Calculated properties

According to PBEsol+DMFT, Heusler AlRu<sub>2</sub>Nb (+1.6% uniaxial deformation along [001], cell otherwise fixed) has a largest long-lived d-shell local moment in the paramagnetic state of 0.045 μ_B and a maximum short-time (τ = 0) d-shell moment of 1.650 μ_B.

At the PBEsol+DMFT level, MnScAgCl<sub>6</sub> [P312, No. 149] (in the unit cell of KScMnCl<sub>6</sub>) shows a largest long-lived d-shell local moment in the paramagnetic state of 4.881 μ_B and a maximum short-time (τ = 0) d-shell moment of 4.893 μ_B.

At the PBEsol+DMFT level, CuNiIr [I4mm, No. 107] (P = 5 GPa) shows a largest long-lived d-shell local moment in the paramagnetic state of 0.166 μ_B, a maximum short-time (τ = 0) d-shell moment of 1.042 μ_B and a ratio of the quasiparticle effective mass to the band mass of 1.272.

At the PBEsol+DMFT level, CuY<sub>3</sub>O<sub>6</sub> [P2/m, No. 10] shows a largest long-lived d-shell local moment in the paramagnetic state of 0.000 μ_B and a maximum short-time (τ = 0) d-shell moment of 0.814 μ_B.

At the PBEsol+DMFT level, MoCu<sub>3</sub>As<sub>2</sub> [P-4m2, No. 115] shows a largest long-lived d-shell local moment in the paramagnetic state of 0.195 μ_B, a maximum short-time (τ = 0) d-shell moment of 1.772 μ_B and a ratio of the quasiparticle effective mass to the band mass of 1.096.

According to PBEsol+DMFT, 3R-NbS<sub>2</sub> [R3m, No. 160] (+2.25% [11-20]/[1-100] shear strain) has a largest long-lived d-shell local moment in the paramagnetic state of 0.251 μ_B, a maximum short-time (τ = 0) d-shell moment of 1.691 μ_B and a ratio of the quasiparticle effective mass to the band mass of 1.180.

At the PBEsol+DMFT level, WTiN<sub>2</sub> [Pmm2, No. 25] shows a largest long-lived d-shell local moment in the paramagnetic state of 0.025 μ_B, a maximum short-time (τ = 0) d-shell moment of 1.434 μ_B and a ratio of the quasiparticle effective mass to the band mass of 1.065.

At the PBEsol+DMFT level, Ti2InN [R-3m] (on the lattice of Hf2InN) shows a largest long-lived d-shell local moment in the paramagnetic state of 0.166 μ_B, a maximum short-time (τ = 0) d-shell moment of 1.568 μ_B and a ratio of the quasiparticle effective mass to the band mass of 1.255.

According to PBEsol+DMFT, PtMoHf<sub>2</sub> [Fm-3m, No. 225] has a largest long-lived d-shell local moment in the paramagnetic state of 0.027 μ_B, a maximum short-time (τ = 0) d-shell moment of 1.640 μ_B and a ratio of the quasiparticle effective mass to the band mass of 1.022.

According to PBEsol+DMFT, AlFeMn [Fmm2, No. 42] has a largest long-lived d-shell local moment in the paramagnetic state of 0.716 μ_B, a maximum short-time (τ = 0) d-shell moment of 2.126 μ_B and a ratio of the quasiparticle effective mass to the band mass of 1.855.

According to PBEsol+DMFT, NiSn<sub>3</sub>N [Cmcm, No. 63] has a largest long-lived d-shell local moment in the paramagnetic state of 0.041 μ_B, a maximum short-time (τ = 0) d-shell moment of 0.958 μ_B and a ratio of the quasiparticle effective mass to the band mass of 1.087.

At the PBEsol+DMFT level, Pb<sub>4</sub>Fe<sub>2</sub>RuIrSr<sub>2</sub> [C222, No. 21] shows a largest long-lived d-shell local moment in the paramagnetic state of 2.315 μ_B and a maximum short-time (τ = 0) d-shell moment of 2.589 μ_B.

At the PBEsol+DMFT level, Ru<sub>5</sub>Si [Cmmm, No. 65] shows a largest long-lived d-shell local moment in the paramagnetic state of 0.196 μ_B, a maximum short-time (τ = 0) d-shell moment of 1.570 μ_B and a ratio of the quasiparticle effective mass to the band mass of 1.212.

According to PBEsol+DMFT, D03 AlFe<sub>3</sub> ((111) plane strained biaxially by +3.6%, remaining dimensions unchanged) has a largest long-lived d-shell local moment in the paramagnetic state of 2.383 μ_B and a maximum short-time (τ = 0) d-shell moment of 2.657 μ_B.

At the PBEsol+DMFT level, BiCuO<sub>4</sub> [I-4, No. 82] shows a largest long-lived d-shell local moment in the paramagnetic state of 0.000 μ_B and a maximum short-time (τ = 0) d-shell moment of 0.822 μ_B.

At the PBEsol+DMFT level, CoLuC<sub>2</sub> [Amm2, No. 38] (+2.25% [001]/[010] shear strain) shows a largest long-lived d-shell local moment in the paramagnetic state of 0.113 μ_B, a maximum short-time (τ = 0) d-shell moment of 1.420 μ_B and a ratio of the quasiparticle effective mass to the band mass of 1.258.